crystal & system & functional & remark & result \\
\hline
Pca2₁ ZrO$_2$ with 6.25% Nd on cation sites, compensated by vacancies on 1.56% of O sites & polar-phase (111) in-plane lattice, ε$_∥$ = 0%, this phase in its lowest-energy epitaxial orientation, single quasirandom Zr$_{30}$Nd$_2$O$_{63}$ supercell & r2SCAN+rVV10 & - & effective coordination number of Nd 6.5; mean bond length of Nd 2.352 Å; effective coordination number of Zr 6.6; mean bond length of Zr 2.144 Å; effective coordination number of O 3.3; mean bond length of O 2.149 Å \\
rutile TiO$_2$ with 1 Nd_Ti and 1 H_i per 16-f.u. cell & lowest-energy config. found, stress σ = 0, s.g. P1 & r2SCAN+rVV10 & not checked against measurements; the rutile cell is partly reconstructed; the rutile cell can't hold a distortion that may lower it & effective coordination number of Nd 6.1; largest displacement of Nd from its ideal site 0.41 Å; largest displacement of O from its ideal site 0.53 Å; mean bond length of H 0.984 Å; shortest bond of H 0.984 Å; effective coordination number of H 1 \\
polar orthorhombic (Pca21) HfO2 with Nd on 6.25% of the cation sites and compensating vacancies on 1.56% of the O sites & clamped to the polar phase's (111) plane at +2% biaxial strain, in its own lowest orientation, one quasi-random Hf30Nd2O63 cell & r2SCAN+rVV10 & - & effective coordination number of Nd 6.5; mean bond length of Nd 2.363 Å; effective coordination number of Hf 6.5; mean bond length of Hf 2.137 Å; effective coordination number of O 3.3; mean bond length of O 2.144 Å \\